## Ti adatom overlayer on N/Ti-terminated TiN(100), slab area 1.07 × 10⁻¹⁴ cm² per cell
rev-vdW-DF2 results
remark: lies above a mixture of thinner and denser layers in rev-vdW-DF2
work function at a coverage of 3.7 per nm²: 3.29 eV
layer-averaged Bader charge of the adsorbates at a surface density of 3.7 nm⁻²: 0.32 e
work function at a coverage of 5.6 per nm²: 3.48 eV
layer-averaged Bader charge of the adsorbates at a surface density of 5.6 nm⁻²: 0.33 e
work function at a coverage of 9.3 per nm²: 3.81 eV
layer-averaged Bader charge of the adsorbates at a surface density of 9.3 nm⁻²: 0.36 e

## tetragonal MoSi2 in I4/mmm, unsupported (001) film with a thickness of 0.78 nm, made, slab of 6 atomic layers cleaved to leave Si 1.29 Å above the underlying Mo plane on each face, upper face carrying an ordered array of 9.7 N adatoms per nm²
RPBE on rescaled r²SCAN geometries results
remark: this method missed its lab check on elements' work functions
mean work function φ (upper and lower surfaces): 4.49 eV

## cubic Co in Fm-3m, unsupported (111) film with a thickness of 2.2 nm, made, 11-layer slab
RPBE on rescaled PBEsol geometries results
remark: this method missed its lab check on elements' work functions
work function: 4.81 eV

## initially bare CoSi2(111), ending in a Si-Co-Si trilayer, after adsorbing 12.8 H per nm², 1.10 nm² cell
r²SCAN+rVV10 results
work function: 4.75 eV
work function shift with respect to the unmodified surface: -0.58 eV

## hexagonal Ru in P6_3/mmc, isolated [0001] nanowire with a diameter of 0.49 nm, made, 6 atoms per unit cell
PBEsol on rescaled r²SCAN geometries results
remark: this method missed its lab check on elements' work functions
work function: 4.58 eV

## cubic ScAl3 in Pm-3m, unsupported (111) film with a thickness of 1.18 nm, made, 5-layer slab
r²SCAN results
remark: this method missed its lab check on elements' work functions
work function: 4.31 eV

## an adlayer of atomic B on Ni(111), 0.85 nm² cell
rev-vdW-DF2 results
remark: the surface itself rearranges; at best metastable in rev-vdW-DF2; may be far too high, as forms that rebuild the surface were set aside; the thin slab's top layer has slid
work function at a coverage of 11.8 per nm²: 5.14 eV
layer-averaged Bader charge of the adsorbates at a surface density of 11.8 nm⁻²: -0.06 e
work function at a coverage of 14.2 per nm²: 5.29 eV
layer-averaged Bader charge of the adsorbates at a surface density of 14.2 nm⁻²: -0.09 e

## pseudomorphic Ni on Os(0001), 2 monolayers
r²SCAN+rVV10 results
work function: 4.38 eV
shortest bond from the contact layer to a substrate Os atom: 2.56 Å
Bader atomic charge averaged over the first layer: 0.09 e
abs(m_s) per atom in the topmost layer, Hirshfeld partitioning: 0.91 μ_B
top-layer d-band center, ε_d − E_F: -1.64 eV